First-principles data

Within RPBE + defect scattering theory, Cr on Al's site in CuAl2 (space group I4/mcm) (remark: not checked against measurements; the functionals differ widely) is found to have a residual resistivity in the dilute limit (averaged over directions) of 7.50 μΩ cm per at.%.